DFT results

[DFT (PBEsol)] rock-salt indium mononitride (110) surface, 11.5 Å film: specific surface energy = 1.69 J/m2
[DFT (PBE)] Cs₂GeI₆ (111) surface (Fm-3m, No. 225), 13.1 Å film (remark: doubtful: it includes the strain energy of another functional's geometry): specific surface energy = 0.03 J/m2
[PET-OMat-S (machine-learned potential)] gallium monoarsenide (110) surface, 18.1 Å film: specific surface energy = 0.54 J/m2 [lab value: surface energy 0.86 J/m² (zinc-blende, (110) face)]
[DFT (PBE)] Ti2GeSi3 (C2221), (110) surface, 11.9 Å film (remark: doubtful: it includes the strain energy of another functional's geometry): specific surface energy = 1.63 J/m2
[DFT (LDA)] nickel (111) surface, 6.0 Å film (remark: doubtful: it includes the strain energy of another functional's geometry): specific surface energy = 2.60 J/m2 [lab value: Ni (Fm-3m): mean surface energy 1.82 J/m²]
[DFT (PBEsol)] InAlPSb (11-20) surface (P3m1, No. 156), 4.3 Å film: specific surface energy = 0.36 J/m2
[SevenNet-l3i5 (machine-learned potential)] TiNiSi₂ (100) surface (Pmn2₁, No. 31), 7.6 Å film: specific surface energy = 1.29 J/m2
[DFT (r2SCAN)] MgNi2P (Pnma), (100) surface, 6.4 Å film (remark: doubtful: it includes the strain energy of another functional's geometry): specific surface energy = 1.52 J/m2
[PET-OMAD-S (machine-learned potential)] AlSnN₂Br (100) surface (I-4m2, No. 119), 5.5 Å film: specific surface energy = 1.00 J/m2
[MACE-MPA-0 (machine-learned potential)] rock-salt titanium(IV) carbide (110) surface (Fm-3m, No. 225), 7.6 Å film: specific surface energy = 3.47 J/m2 [lab value: TiC (Fm-3m): mean surface energy 1.19 J/m² (face)]
[DFT (LDA)] InGaN₂ (010) surface (Pmc2₁, No. 26), 17.7 Å film (remark: doubtful: it includes the strain energy of another functional's geometry): specific surface energy = 1.65 J/m2
[DFT (r2SCAN)] Fe₃Ni₂ (110) surface (I4/mmm, No. 139), 7.1 Å film (remark: doubtful: it includes the strain energy of another functional's geometry): specific surface energy = 2.53 J/m2